First-principles data

r2SCAN+rVV10 predicts that a free-standing (100) film of 6 cation layers cut from non-polar orthorhombic (Pbcn) HfO2 (indexed on a 4.9 × 5.7 × 5.2 Å cell, bare) (remark: not checked against measurements) has a mean bond length in cation layer 1 (counted from the surface, mean of both faces) of 2.010 Å, a mean bond length in cation layer 2 (counted from the surface, mean of both faces) of 2.081 Å and a mean bond length in cation layer 3 (counted from the surface, mean of both faces) of 2.081 Å.

ωB97M-V//ωB97X-D3(BJ) predicts that gaseous RuF5⁻ (quintet, anion of: ruthenium pentafluoride) (remark: a ground state's spin is unsure) has an electronic energy of the triplet relative to the quintet of 0.03 eV.

r2SCAN molecular dynamics gives a recoil event initiated on the oxygen sublattice of MgO [Fm-3m] (PKA bonded to 6 Mg, 184-atom supercell, T = 0 K, recoil about 3° off [211] and 33° from the direction to a bonded neighbor, impact parameter 1.1 Å with the Mg atom 1.8 Å ahead) (remark: the pseudopotentials are a few % off in the closest collision) a greatest kinetic energy of any other atom (after a recoil of 67.5 eV) of 27.4 eV and a greatest kinetic energy of any other atom (after a recoil of 74 eV) of 27.9 eV.

optB88-vdW//rev-vdW-DF2 gives OSiO* → SiO* + O* on the Si-terminated tetragonal MoSi2(112) surface (remark: the same calculation in rev-vdW-DF2 missed its lab check; the surface itself rearranges) an activation barrier from the adsorbed reactant of 1.02 eV.

rev-vdW-DF2 gives the Mo(111) slab with a single As-for-Mo substitution at 0.7 Å depth (remark: this method missed its lab check on pure metals) a substitution energy (As taken from gaseous AsH3 minus 3/2 H2, Mo returned to solid Mo) of -1.87 eV and a segregation energy (from the like site 5.2 Å deep, negative if this site is favored) of -1.71 eV.

DFT (r2SCAN) gives interstitial O in Cu2Al3 [P-3m1] a relaxation volume (180-site supercell) of 9.4 Å³ and a distance from the defect atom to the nearest Al atom of 1.82 Å.

DFT (r2SCAN) gives an O vacancy holding one H in amorphous In-Ga-Zn oxide (In:Ga:Zn = 10:1:1) (remark: a learned potential made the glass; not checked against measurements; leaves out levels buried in the valence band; some of its traps are shallow in r2SCAN, and may ionise in a larger cell) a standard deviation over sites of the filled Kohn-Sham defect level (charge -1) of 0.21 eV.

RPBE gives Cl solute at the Rh(111)∥bcc-Ta(110) CSL interface (Γ = 1/0.75 atoms/nm², 6:5 interface supercell, twisted by 19.5°, Ta lattice strained -0.4% and -2.4%) (remark: not checked against measurements; an idealized interface, with no sites tried inside the Ta) a segregation energy from a substitutional site in bulk Rh (negative if bound) (most stable site) of -0.73 eV.